[SevenNet-0 (machine-learned potential)] Ti3SnS8 in P-4, no. 81: wavenumber of the lowest-lying optical phonon at the Brillouin zone centre (negative if imaginary) = 32.91 cm-1